Crystal & Space group & Theory & Result \\
\hline
BaCo$_{2}$(P$_{2}$O$_{7}$)$_{2}$ & P$\bar{1}$ & r²SCAN+U & d$_{NN}$(P–O) 1.50 Å; d$_{NN}$(Co–O) 1.92 Å; d$_{NN}$(Ba–O) 2.77 Å \\
ScCm(BO3)2 & R-3 & DFT (r2SCAN) & local magnetic moment on Cm 6.47 μ_B \\
Au$_{8}$Zn$_{3}$Ga$_{2}$ & Cmmm & DFT (r2SCAN) & heat of formation -0.14 eV per atom \\
Mg2Ga7Al2 & P-1 & DFT (r2SCAN) & ε$_{2}$^inter(3 eV) 14; ε$_{2}$^inter(5 eV) 2.6 \\